Simulation summary

Calculations on the initial uptake of MoCl5 after the inhibitor acetylacetone (enol) (100 Pa; a full layer wherever it stays) on bare Mo(110) as against amorphous SiO₂ with 4.1 × 10¹⁴ OH/cm² (precursor pressure of 10 Pa) with transition-state theory on rev-vdW-DF2//r²SCAN+rVV10 (no better than guessing on published processes) (remark: this method missed its lab check on sticking probabilities; first steps on ideal surfaces, not a film's selectivity; one patch of a glass that a learned potential made; the limits are for a further step that takes 1 s or no time; the slab has a lower form; this approach missed its lab check on selectivity; uptake on Mo(110) is rough; uptake on SiO2 may be too low) yield a lower bound on log10 of the ratio of uptake rates, Mo(110) to SiO₂, at 250 °C of -6.0, a lower bound on log10 of the ratio of uptake rates, Mo(110) to SiO₂, at 400 °C of -7.7, a lower bound on log10 of the ratio of uptake rates, Mo(110) to SiO₂, at 550 °C of -8.8, an orders of magnitude by which uptake on Mo(110) is faster than on SiO₂ at 250 °C, upper limit of 2.0, an orders of magnitude by which uptake on Mo(110) is faster than on SiO₂ at 400 °C, upper limit of -1.2 and an orders of magnitude by which uptake on Mo(110) is faster than on SiO₂ at 550 °C, upper limit of -1.1.